indium gallium zinc oxide (ZnInGaO4) in R3m, Re replacing Ga (Re(Ga))
functional: r²SCAN
distance between Re and its nearest neighbor O in the +4 charge state: 1.79 Å
displacement of Re from the lattice site in charge state +4: 0.00 Å
distance between Re and its nearest neighbor O in the +3 charge state: 1.78 Å
displacement of Re from the lattice site in charge state +3: 0.07 Å
distance between Re and its nearest neighbor O in the +2 charge state: 1.87 Å
displacement of Re from the lattice site in charge state +2: 0.01 Å